compound & symmetry & case & functional & remark & surface energy γ [J/m²] & measured \\
\hline
SnFeMn$_{2}$ & Ama2 & (100) surface, 8.6 Å film & PBE & doubtful & 1.5 & - \\
Cd2Hg2SeTe3 & P3m1 & (11-20) surface, 9.1 Å film & AM05 & doubtful: it includes the strain energy of another functional's geometry & 0.1 & - \\
TiZrSi$_{2}$ & Pmn2$_{1}$ & (100) surface, 5.6 Å film & PET-MAD-S 1.6 (machine-learned potential) & - & 2.0 & - \\
L12 TiZn3 & Pm-3m & (111) surface, 11.1 Å film & r²SCAN & doubtful: it includes the strain energy of another functional's geometry & 1.6 & - \\
Sc3Ga2N5 & C2/m & (100) surface, 9.0 Å film & PW91 & doubtful: it includes the strain energy of another functional's geometry & 2.7 & - \\
HfZr2Ni3Al3 & Amm2 & (010) surface, 11.8 Å film & PBEsol & - & 2.3 & - \\
MnTe$_{2}$ & Pa-3 & (001) surface, 10.1 Å film & PBE & - & 0.3 & - \\
Cs5Sr2Sb3 & I4/mmm & (100) surface, 11.7 Å film & SevenNet-l3i5 (machine-learned potential) & - & 0.1 & - \\
hcp Ni & P63/mmc & (10-10) surface, 8.6 Å film & EAM (force field) & - & 1.8 & Ni (Fm-3m): mean surface energy = 1.82 J/m² \\
YTeCl & P6$_{3}$mc & (11-20) surface, 4.2 Å film & PET-OMat-S (machine-learned potential) & - & 0.3 & - \\
HgCaSb & P-62m & (10-10) surface, 20.7 Å film & PET-OMAD-S (machine-learned potential) & - & 0.3 & - \\
TiMoN & I41md & (110) surface, 4.4 Å film & PET-OMat-S (machine-learned potential) & - & 2.4 & - \\
TiPdSi2 & P21/m & (010) surface, 7.1 Å film & PET-OMat-S (machine-learned potential) & - & 1.3 & - \\
Li3Ga2 & R-3m & (10-11) surface, 10.9 Å film & PBEsol & - & 0.8 & - \\
Pb$_{3}$SnSe$_{2}$Te$_{2}$ & C2/m & (100) surface, 7.2 Å film & PBE & doubtful: it includes the strain energy of another functional's geometry & 0.3 & - \\
FeAs$_{2}$ & Pnnm & (010) surface, 18.0 Å film & PBEsol & doubtful: it includes the strain energy of another functional's geometry & 1.6 & - \\
Mg & R-3m & (10-11) surface, 11.0 Å film & EAM (force field) & - & 0.4 & Mg (P63/mmc): mean surface energy = 0.79 J/m² \\
O3-type CrNaS$_{2}$ & - & (11-20) surface, 7.1 Å film & PBE & doubtful: it includes the strain energy of another functional's geometry & 0.8 & - \\
Pd & - & (110) surface, 13.9 Å film & PET-MAD-S 1.6 (machine-learned potential) & - & 1.8 & Pd (fcc, Fm-3m): mean surface energy = 2.1 J/m² \\
CaF2-type CoSi$_{2}$ & - & (110) surface, 3.8 Å film & PBE & doubtful: it includes the strain energy of another functional's geometry & 1.6 & - \\
NiRuSi$_{4}$ & P4/mmm & (101) surface, 6.4 Å film & PBEsol & - & 1.3 & - \\
Co$_{2}$TaTiSi$_{2}$ & Pmn2$_{1}$ & (100) surface, 3.6 Å film & PET-OMat-S (machine-learned potential) & - & 2.2 & - \\
ZrHfO$_{4}$ & Pc & (010) surface, 15.1 Å film & PBE+rVV10L & doubtful: it includes the strain energy of another functional's geometry & 2.0 & - \\
GaIn$_{3}$Te$_{2}$Se$_{2}$ & C2 & (100) surface, 4.1 Å film & LDA & doubtful: it includes the strain energy of another functional's geometry & 0.3 & - \\
vacancy-ordered double perovskite TiCs$_{2}$Cl$_{6}$ & - & (111) surface, 11.8 Å film & PBE & doubtful: it includes the strain energy of another functional's geometry & 0.0 & - \\
InSc$_{5}$N$_{6}$ & C2/m & (100) surface, 14.4 Å film & PBE & - & 2.6 & - \\
CdPdCa$_{2}$ & Amm2 & (010) surface, 4.2 Å film & PBE & - & 0.6 & - \\
GaAl$_{2}$NP$_{2}$ & P3m1 & (11-20) surface, 5.5 Å film & PBEsol & - & 0.8 & - \\
Ga2AlAs3 & Imm2 & (010) surface, 6.0 Å film & r2SCAN+D4 & doubtful: it includes the strain energy of another functional's geometry & 0.9 & - \\
RbCsCl$_{2}$ & P-3m1 & (10-10) surface, 8.0 Å film & PBEsol & - & 0.2 & - \\
Pt2Rh & P-3m1 & (0001) surface, 20.4 Å film & PBEsol & doubtful: it includes the strain energy of another functional's geometry & 1.8 & - \\
MoSi2-type Al$_{2}$Fe & I4/mmm & (001) surface, 12.7 Å film & EAM (force field) & - & 1.1 & - \\